With DFT-r2SCAN, we obtain for Zr substituting for Ni in Ni3In [Pm-3m] (1 in 24) an average distance from the dopant site to its 12 nearest neighbors of 2.715 Å and a volume change per atom of 2.880 %.

With DFT-PBEsol, we obtain for CdSn$_4$Se$_5$ [No. 87] an atomic volume of 25.6 Å³/atom.

With DFT-HSE06, we obtain for a selenium substitutional on bismuth in RbMgBi [No. 129] (1/8 substitution) a calculated largest E$_g$ near the Fermi energy of 0.708 eV and a calculated E$_{LUMO}$ − E$_{HOMO}$ of 0.000 eV.

Calculations on CsAgCl$_3$ [No. 139] with DFT-HSE06 (remark: doubtful) yield an electronic DOS in a window of about ±0.4 eV centered on the Fermi energy of 0.184 states/eV per atom.

With SevenNet-0 (machine-learned potential), we obtain for Al$_5$PSb$_4$ [No. 82] an atomic volume of 27.9 Å³/atom.

Calculations on a 2D sheet of LuSbI$_6$ [No. 5] (3-layer slab) with optB88-vdW yield an electron affinity of 3.70 eV.

Calculations on Nb substituting for Mg (4-fold site) in Mg2SiO4 [Cmc21] (1 in 12) with DFT-r2SCAN yield a substitution energy of 5.51 eV.

With r2SCAN+SOC, we obtain for a neutral Hf vacancy (site 4 of 4) in Hf4PtSe6Te4 [P3m1] (45-atom cell, from the pure elements) (remark: doubtful: it includes the strain energy of another functional's geometry) a formation energy of 4.85 eV.

Calculations on Ba$_5$Ag$_3$ [No. 193] with DFT-HSE06 yield an electronic DOS in a window of about ±0.4 eV centered on the Fermi energy of 0.814 states/eV per atom.

With HSE06+D3(BJ), we obtain for Pt$_5$S$_2$Se$_6$Te$_2$ [No. 8] an electronic DOS in a window of about ±0.4 eV centered on the Fermi energy of 0.163 states/eV per atom.

Calculations on neutral interstitial boron in Cu$_9$Zn$_2$Ge [No. 123] (48-site supercell) with DFT-HSE06 yield an electronic DOS in a window of about ±0.4 eV centered on the Fermi energy of 0.196 states/eV per atom.

With optPBE-vdW, we obtain for RbZnP [P63/mmc] an electron effective mass of 0.12 m_0.

Calculations on Ni$_5$Ga$_4$Al [No. 123] with DFT (LDA) (remark: doubtful: it includes the strain energy of another functional's geometry) yield a ΔH$_f$ of -0.46 eV/atom.

Calculations on a platinum substitutional on nickel in Sc$_3$NiAu$_2$ [No. 123] (1/4 substitution) with optPBE-vdW (remark: doubtful: it includes the strain energy of another functional's geometry) yield a substitution energy of -1.54 eV.

With MACE-MPA-0 (machine-learned potential), we obtain for PtPd$_6$Au$_2$(100) [No. 12] (8.3 Å thin film) a γ$_{surf}$ of 1.45 J m-2.

With DFT-HSE06, we obtain for the (010) surface of K2PdF3Br [Amm2] (14.8 Å film) a calculated minimum direct band gap of 2.476 eV.